Calculated properties

At the r2SCAN level, Co3MnTi2 (space group Cmmm) shows a unscreened plasma energy of free electrons of 3.67 eV, a least unscreened plasma energy over polarisations of 3.26 eV, a lowest plasmon of 15.89 eV, a sunlight absorbed by an opaque piece of 48 %, a daylight through a 10 nm film of 15 % and a width of hyperbolic range of 0.00 eV.